[HSE06@PBE] SSeSi, isolated sheet, two layers, parallel, Se over Se (remark: doubtful): IP = 6.37 eV
[DFT (LDA)] ScBiSe2Te, sheet, two layers, turned 180°, Te over Sc (remark: doubtful): conduction band minimum below the vacuum level = 6.24 eV
[DFT-PBEsol] CoNiP2 (space group P-3m1) (remark: doubtful: it includes the strain energy of another functional's geometry): enthalpy of formation = -0.54 eV/atom
[vdW-DF-cx] BrClPd (space group R-3m), 4 + 4 superlattice (remark: doubtful): mean density of states in a window of roughly ±0.4 eV centred on E_F = 1.380 states/eV per atom
[MACE-MPA-0 (machine-learned potential)] As2BiGa3 (space group I-4m2): atomic volume = 26.6 Å3/atom
[BLYP] Br3Ca2Cl3Cs2 (space group P-6m2), 1 + 1 superlattice: electron effective mass = 0.61 mₑ
[DFT-PBE] HfCrN2 (space group P-3m1): atomic volume = 10.7 Å3/atom
[DFT-PBEsol] BiRuO3 (space group R3c) (remark: doubtful: it includes the strain energy of another functional's geometry): enthalpy of formation = -1.00 eV/atom
[EAM (force field)] Co3MoNi3W (space group P-6m2), 1 + 1 superlattice: highest zone-center phonon frequency of the computed cell = 289.7 cm^-1
[DFT (LDA)] tin disulfide (SnS2), isolated sheet: calculated energy gap = 1.39 eV
[r2SCAN+D3(BJ)] BiSbSe2Te, isolated sheet: enthalpy of formation = -0.21 eV/atom
[DFT-PBEsol] Fe2PtNi (space group P4/mmm): mean density of states in a window of roughly ±0.4 eV centred on E_F = 0.793 states/eV per atom, spin polarisation near the Fermi level = -28.03 %, highest spin magnetic moment among all atomic sites = 2.788 μB